Calculations on monoclinic Sr$_2$Zn$_2$As$_3$ [C2/m, #12] with r²SCAN yield a strongest infrared line of 170 cm-1, a strongest infrared line's intensity of 389 km/mol, a total infrared intensity of 1712 km/mol and a highest polar longitudinal frequency of 222 cm-1. With r2SCAN + SOC, we obtain for BaSr2Te3 [P-3m1] a undoped Seebeck coefficient (900 K) of -326 μV/K. Calculations on tetragonal LaFeSi [P4/nmm, #129] with r²SCAN yield a mean on site force constant (La) of 86 N/m, a mean on site force constant (Fe) of 115 N/m and a mean on site force constant (Si) of 128 N/m. Calculations on orthorhombic Li$_2$MgGeO$_4$ [Pmn2$_1$, #31] (temperature: 600 K) with r²SCAN yield a lattice thermal conductivity within one 100 nm grain (a) of 8.8 W/(m K), a lattice thermal conductivity within one 100 nm grain (b) of 3.9 W/(m K) and a lattice thermal conductivity within one 100 nm grain (c) of 6.9 W/(m K). With r²SCAN, we obtain for CeZnSbO [P4/nmm] (at 300 K) a median speed (heat carriers along the worst direction) of 1.4 km/s and a median lifetime (heat carriers along the worst direction) of 17 ps. With r2SCAN + SOC, we obtain for monoclinic Zr$_2$TiNi$_2$Pd$_2$As$_4$ [Pm, #6] (remark: The undoped crystal's own electrons and holes change the coefficient by 10 μV/K or more up to 10²⁰ per cm³ at 300 K, up to 10²¹ at 600 K and up to 10²¹ at 900 K, and the second set's often at heavier doping and lower temperature too. Those values, of which some even have their sign reversed, hang on the overlap, and on giving electrons and holes the same relaxation time. r2SCAN can close a real gap. HSE06 gives these bands no gap) a undoped Seebeck coefficient (300 K) of -1 μV/K, a undoped Seebeck coefficient (600 K) of -4 μV/K and a undoped Seebeck coefficient (900 K) of -7 μV/K. With r²SCAN, we obtain for orthorhombic Cu$_2$HgSiSe$_2$S$_2$ [Fmm2, #42] a largest shear thickness coupling k2 of 7.6 %, a largest clamped film e31f of 0.74 C/m² and a largest harvesting figure of 4.2 GPa. Calculations on NASICON-type AgTi$_2$(PO$_4$)$_3$ with r²SCAN yield a hole Frohlich coupling of 5.36, a hole polaron binding of 447 meV and a mean longitudinal polar phonon of 78 meV.